Crystal  Space group  Theory  Result  experiment
CdZn15  No. 187  r2SCAN+rVV10  ρ 7.75 g/cm3; decomposition energy (negative if stable) 26 meV per atom; E_coh per atom 1.63 eV/atom; density of states at the Fermi energy 0.19 per eV per atom  -
NaSr5Ni6Ir2Zn2Si2  No. 164  r2SCAN+rVV10  ρ 5.67 g/cm3; decomposition energy (negative if stable) 51 meV per atom; E_coh per atom 4.10 eV/atom; density of states at the Fermi energy 0.57 per eV per atom  -
Ca2Cd15Al2Si6O32  No. 2  r²SCAN  ρ 5.49 g/cm3; E_coh per atom 4.72 eV/atom  -
La2CdSe4  No. 122  r2SCAN+rVV10  ρ 6.42 g/cm3; decomposition energy (negative if stable) 74 meV per atom; E_coh per atom 4.76 eV/atom  La2CdSe4 (Th3P4 type, I-43d): density = 6.63 g/cm³
Cs8Co3MnW2Re2N14  No. 1  r²SCAN  ρ 5.91 g/cm3; decomposition energy (negative if stable) 75 meV per atom; E_coh per atom 4.44 eV/atom  -
Zn4B6O12Se  No. 217  r²SCAN  ρ 4.39 g/cm3; decomposition energy (negative if stable) -20 meV per atom; E_coh per atom 5.71 eV/atom  -
Ba2Ni9B6  No. 166  r²SCAN  ρ 6.96 g/cm3; decomposition energy (negative if stable) 115 meV per atom; E_coh per atom 5.10 eV/atom; density of states at the Fermi energy 0.38 per eV per atom  -
Ac4Be3O9  No. 146  r²SCAN  ρ 7.97 g/cm3; decomposition energy (negative if stable) 35 meV per atom; E_coh per atom 6.52 eV/atom  -